Computed values

- CH3CH2OH adsorbed on Ir(111) precovered with 1.9 (Cp) per nm², 1.61 nm² cell: optB88-vdW//rev-vdW-DF2 (remark: the same calculation in rev-vdW-DF2 missed its lab check on clean surfaces; the layer has a lower arrangement that the search missed) adsorption energy (negative if bound) -0.75 eV
- MoCp2Cl2 adsorbed on Mo(110) precovered with 9.1 CO per nm², 1.75 nm² cell: rev-vdW-DF2 (remark: this method missed its lab check on clean surfaces; an adsorbed state may be short-lived) adsorption energy (negative if bound) -2.11 eV
- Si2H6 adsorbed on the PF3-precovered Si-terminated Mo3Si(110) surface (3.7 PF3/nm²), 1.35 nm² cell: RPBE//rev-vdW-DF2 (remark: the same calculation in rev-vdW-DF2 missed its lab check on clean surfaces; the layer rearranges into a higher form than its reference, and a lower one may exist) adsorption energy (negative if bound) 0.28 eV
- AlMe2(OiPr) adsorbed on Si(111), with one Cl on each top Si atom, coverage 0.87 per nm², intact: ωB97M-V//r²SCAN+rVV10 (remark: not checked against measurements; counts from the monomer, though the vapour can be largely dimers; at best metastable, as a reacted form is lower in r2SCAN+rVV10) adsorption energy (negative if bound) -0.55 eV
- HI adsorbed on Ni-terminated δ-Ni2Si(100) (axes b < a < c) precovered with 6.7 I per nm², 1.05 nm² cell: r²SCAN+rVV10//rev-vdW-DF2 (remark: the same calculation in rev-vdW-DF2 missed its lab check on clean surfaces) adsorption energy (negative if bound) -0.44 eV, change in adsorption energy from the clean surface (positive if weaker) 0.44 eV
- NH3 on C2H5-precovered Ru(0001) (5.9 C2H5/nm²), 1.02 nm² cell: rev-vdW-DF2 (remark: this method missed its lab check on clean surfaces) adsorption energy (negative if bound) -0.50 eV, change in adsorption energy from the clean surface (positive if weaker) 0.69 eV
- atomic S adsorbed on bare monoclinic HfO2(-111), coverage 0.76 per nm²: HSE06-D3//r²SCAN+rVV10 (remark: not checked against measurements) adsorption energy (negative if bound) -2.76 eV
- CF2 on the fluorinated (001) surface of monoclinic ZrO2 carrying 7.5 bridging F atoms per nm², coverage 0.93 per nm², intact: rev-vdW-DF2//r²SCAN+rVV10 (remark: not checked against measurements) adsorption energy (negative if bound) -1.18 eV
- (CH3)3CNH2 on the methylcyclopentadienyl-modified Rh(111) slab (initial MeCp surface density 1.9 per nm²), 1.57 nm² cell: RPBE//rev-vdW-DF2 (remark: the same calculation in rev-vdW-DF2 missed its lab check on clean surfaces) adsorption energy (negative if bound) 0.15 eV
- SiH3Cl on Ni/Si-terminated NiSi(111) + 0.6 iPr-dad/nm² precoverage, 1.54 nm² cell, iPr-dad: 1,4-diisopropyl-1,4-diazabutadiene: r²SCAN+rVV10//rev-vdW-DF2 (remark: the same calculation in rev-vdW-DF2 missed its lab check on clean surfaces; an adsorbed state may be short-lived) adsorption energy (negative if bound) -0.38 eV
- MeOH adsorbed on GaN(0001), with three Cl for every four top Ga atoms, coverage 0.95 per nm², intact: HSE06-D3//r²SCAN+rVV10 (remark: not checked against measurements; the slab has an unscreened polarization field; at best metastable, as a reacted form is lower in r2SCAN+rVV10) adsorption energy (negative if bound) -0.61 eV
- CO on C-type (bixbyite) Y2O3(111) after fluorination to 9.3 F per square nanometre, coverage 0.52 per nm², intact: ωB97M-V//r²SCAN+rVV10 (remark: not checked against measurements; one of several forms of this termination) adsorption energy (negative if bound) -0.35 eV
- CoCl2* on Co/Si-terminated CoSi(100) precovered with 3.4 N(CH3)2/nm², 1.17 nm² cell: optB88-vdW//rev-vdW-DF2 (remark: the same calculation in rev-vdW-DF2 missed its lab check on clean surfaces) adsorption energy (negative if bound) -3.28 eV, change in adsorption energy from the clean surface (positive if weaker) 0.57 eV
- Si2H6 adsorbed on fluorinated bixbyite In2O3(111) with 3.4 bridging F per nm², coverage 0.56 per nm², intact: rev-vdW-DF2//r²SCAN+rVV10 (remark: not checked against measurements; at best metastable, as a reacted form is lower in r2SCAN+rVV10; a bond of the surface opens) adsorption energy (negative if bound) -0.53 eV
- SiH2Cl2 adsorbed on Si-terminated C54-TiSi2(111) precovered with 3.9 (Cp) per nm², 1.82 nm² cell: optB88-vdW//rev-vdW-DF2 (remark: the same calculation in rev-vdW-DF2 missed its lab check on clean surfaces; the layer has a lower arrangement that the search missed) adsorption energy (negative if bound) -0.48 eV
- SiH2Cl2 on GaAs(110) with every top Ga capped by one OH and every top As capped by one H, coverage 0.74 per nm², intact: r²SCAN+rVV10 (remark: not checked against measurements; the surface is metastable, as it has a lower form; at best metastable, as a reacted form is lower in r2SCAN+rVV10) adsorption energy (negative if bound) -0.69 eV